formula, space group, system, method, result
monoclinic PtTeCl2, P21/m, "selenium substituting for chlorine (Se_Cl) (1-fold site), 1 in 16", DFT-HSE06, theoretical widest gap near the Fermi level 1.279 eV; theoretical gap between filled and empty levels 0.000 eV; net spin moment of the cell 1 μB; largest spin moment on one atom 0.414 μB
trigonal Mg3Cd3S2Se4, P3m1, -, DFT-r2SCAN, theoretical widest gap near the Fermi level 1.617 eV; theoretical gap between filled and empty levels 1.617 eV